First-principles data

At the r2SCAN level, hexagonal SrAl2Ge2 (space group P6_3/mmc, hexagonal) shows a formation enthalpy of -0.46 eV atom⁻¹.

At the r2SCAN level, the monoclinic TiNb2Co2NiSi3 (201) surface (space group P2_1/c, monoclinic) (spin-paired calculation) shows a work function of 4.41 eV.

At the PET-MAD corrected by r2SCAN+U, by classical dynamics level, monoclinic BaLaF5 (space group C2/c, monoclinic) (element: F, temperature: 800, vacancies: 0) (remark: an upper limit, from simulated cells that differ widely) shows a base-10 logarithm of the partial ionic conductivity of fluorine at 800 K with no defects introduced (value or upper bound) of -2.60 log₁₀ of S/cm.

According to r2SCAN, tetragonal CuAuGa2S4 (space group I-4, tetragonal) has a net spin moment of 0.00 μ_B/atom.